Calculated properties

Q: What does r2SCAN give for self-trapped holes (a peroxide at charge +2) in amorphous Ga-Zn oxide (Ga:Zn = 1:1) (on atoms within a few Å of an O site at the top of the valence band, originally bonded to Ga at 1.81 Å, Zn at 1.88 Å, Zn at 1.96 Å, Fermi level at the conduction band minimum, against the perfect film) (remark: a learned potential made the glass; not checked against measurements, and a related check on crystals missed; one site in one model; includes a lasting rearrangement of the glass; the holes would rather be in the valence band)?
A: The formation energy in charge state +2 is 4.16 eV.

Task: estimate the r2SCAN with HSE06 band edges result for Mg on the Nb site (MgNb) in ferroelectric LiNbO3 (remark: a further charge may be stable).
Answer: maximum stable charge state 2 e and lowest thermodynamically stable charge state -3 e

Task: estimate the CCSD(T)//ωB97X-D3(BJ) result for the gas-phase dissociative ionization e⁻ + SiMe3(NMe2) → SiMe3⁺ + NMe2 + 2 e⁻ (remark: not checked against measurements).
Answer: thermodynamic energy threshold E_thr at 0 K 10.38 eV

Task: estimate the r2SCAN+rVV10 result for bis(ethylcyclopentadienyl)ruthenium adsorbed on a full inhibitor layer of trimethoxy(propyl)silane (bound by Si(nPr)(OMe)3 + H* → SiC5H13O2* + CH4O; 2.8 per nm²) on a-SiO2 with a surface OH coverage of 4.1 per nm² (supercell area of 1.45 nm²) (remark: one patch of a glass that a learned potential made; the slab has a lower form).
Answer: closest H···O contact, H of the molecule to O of an inhibitor 2.31 Å, h(Ru) of the precursor above the uppermost heavy atom of the unperturbed layer 2.7 Å and adsorbate net charge from Bader analysis 0.01 e

Task: estimate the r2SCAN result for an O vacancy near the interface of SiO2 on polar GaN surfaces (depth 0.7 Å in a-SiO2 from interface 1 with the Ga face (0001) of GaN, site with 2 Ga and 1 Si neighbours) (remark: one site in one model; a metastable level in HSE06; the same calculation in HSE06 missed its lab check).
Answer: (+2/+1) charge transition level above the VBM of GaN 1.37 eV and (+1/0) charge transition level above the VBM of GaN 0.98 eV

Task: estimate the r2SCAN on r2SCAN+rVV10 geometries result for a C atom (in C10H14IrO4; bonded to O and 2 C; one of 4 alike) of the adsorbed product of the step N-H* + Ir(acac)3 → N-Ir(acac)2* + Hacac on β-Si3N4(0001) with 6.0 NH2 and 6.0 NH per nm² (coverage 0.67 per nm²) (remark: the product may have lower forms; less sure, as electrons probably drifted into a level that the hole pulls down).
Answer: Bader charge of C with the core hole (hole charge included) -0.39 e and adsorbate's uptake of Bader electrons in response to core ionisation (overstates the charge transfer) 0.31

Task: estimate the r2SCAN+rVV10//rev-vdW-DF2 result for H loss from H2O* to give OH* and H* on the Si-terminated (112) facet of tetragonal-phase MoSi2 already carrying 14.5 O adatoms per nm² (A = 1.24 nm²) (remark: not checked against measurements; the surface itself rearranges; the layer rearranges into a lower form than its reference; the layer has a lower arrangement that the search missed; may include a further rebuilding of the surface).
Answer: reaction energy with each species adsorbed separately -0.27 eV

Q: What does LAK on r2SCAN geometries give for an O atom (bonded to 2 In and 1 Ga; 3.11 Å from the defect) at interstitial H (charge -1; as a hydroxyl; nearest metals In at 2.3 Å, In at 2.4 Å, In at 2.4 Å, In at 2.8 Å and In at 2.9 Å) in a-In–Ga–Zn–O with cation ratio In:Ga:Zn = 3:1:2 (remark: such values missed their lab check; a learned potential made the glass; it may ionize in a larger cell; metals trap two of the electrons, and in HSE06 such forms are almost never as stable as charge +1)?
A: The NQCC C_Q for ¹⁷O is 5.09 MHz.

Q: What does r2SCAN give for the (552)[1-10] symmetric tilt grain boundary in β-Sn (remark: r2SCAN puts another bulk phase lower; may depend on the cell's size; the boundary is a wide layer)?
A: The largest interstitial void radius, measured to the nearest nucleus is 2.91 Å.

Task: estimate the LDA on r2SCAN+rVV10 geometries result for a short-circuited W(110)/Hf0.5Zr0.5O2(001)/W(110) capacitor with a polar Pca2_1 film (8 cation planes thick, ordered alloy, bcc W strained to fit the film, abrupt single-domain model, polarization counted from cubic fluorite, with 1 O added for each outermost cation at its top interface, polarized away from the top interface) (remark: not checked against measurements).
Answer: out-of-plane electric field Ez inside the film (negative if antiparallel to P) -1.1 MV/cm

Task: estimate the rev-vdW-DF2//r2SCAN+rVV10 result for the reaction NH2* + H2S → SH* + NH3 (surface group's replacement) on (NH2 + H)/AlN(10-10) at a coverage of one NH2 on each surface Al and one H on each surface N (simulation cell of area 0.93 nm²) (remark: not checked against measurements).
Answer: reactant adsorption energy (negative if bound) -0.33 eV, E_rxn (non-interacting reactants to non-interacting products) -0.17 eV, ΔE from infinitely separated reactants to infinitely separated products for the best of the sites tested -0.35 eV, relative energy of the adsorbed product state before desorption (separated reactants = 0) -0.55 eV and E_des of the gas-phase product 0.38 eV

Task: estimate the harmonic transition-state theory on RPBE//rev-vdW-DF2 result for the reaction Mo(EtCp)* + O* → Mo* + cyclo[C(CH2CH3)(O)CHCHCHCH]* on Mo(110) (remark: a lower path, on which other bonds change too, may exist).
Answer: log10 of the forward rate constant in s⁻¹ at 200 °C, per site at unit coverages -14.2, log10 of the forward rate constant in s⁻¹ at 300 °C, per site at unit coverages -9.3, log10 of the forward rate constant in s⁻¹ at 400 °C, per site at unit coverages -5.9 and log10 of the reverse rate coefficient in s⁻¹ per surface site at 300 °C, for unit coverages of the reacting species 2.6

Task: estimate the rev-vdW-DF2 on r2SCAN+rVV10 geometries result for the reaction Sc-O + H2O → Sc-OH + H-O of one molecule with one Sc-O bond in a-Sc2O3 (at one 2.11 Å bond picked for a low transition state and for a low product, with the attacked Sc bonded to 6 O, and the leaving O to 4 Sc at angles of 101°, 104° and 113° to the bond) (remark: not checked against measurements; a learned potential made the glass; the search is unsure in glasses with a metal).
Answer: energy of the molecular precursor state relative to the gas-phase molecule plus the empty glass -0.54 eV

Task: estimate the harmonic transition-state theory on optB88-vdW//rev-vdW-DF2 result for CH3NC(a) → CH3N(a) + C(a), RuAl(100), Al termination (remark: the same calculation in rev-vdW-DF2 missed its lab check on barriers).
Answer: log10 of the forward rate constant in s⁻¹ at 200 °C 1.0, log10 of the forward rate constant in s⁻¹ at 300 °C 3.2, log10 of the forward rate constant in s⁻¹ at 400 °C 4.8 and log10 of the reverse rate coefficient in s⁻¹ per surface site at 300 °C, for unit coverages of the reacting species 6.1

Task: estimate the PBEsol result for the Σ9 (114)[1-10] symmetric tilt grain boundary in bcc W (pulled along its normal at 0 K with the lateral lattice held, 34-site bicrystal 4.5 Å across at its narrowest with boundaries 13 Å apart, 520 eV cutoff, strain counted from the clean bicrystal's length, tension positive) (remark: not fully relaxed).
Answer: σnn(ε = 15%) 23.1 GPa

Q: What does HSE06 on r2SCAN geometries give for an O atom (bonded to 3 In and 1 Zn; 3.82 Å from the defect) at interstitial H (charge -1; as a hydroxyl; nearest metals Zn at 2.4 Å, Zn at 2.5 Å, In at 2.7 Å, In at 2.7 Å and In at 3.5 Å) in amorphous In-Zn oxide (In:Zn = 5:1) (remark: such values missed their lab check; a learned potential made the glass; it may ionize in a larger cell; metals trap two of the electrons, and in HSE06 such forms are almost never as stable as charge +1; includes a lasting rearrangement of the glass)?
A: The NQCC C_Q for ¹⁷O is 3.21 MHz.